DFT results

Formula; Space group; Theory; Elastic constant (C46) [GPa]
monoclinic C11H12O2S2; P21, no. 4; r²SCAN+rVV10; 1.9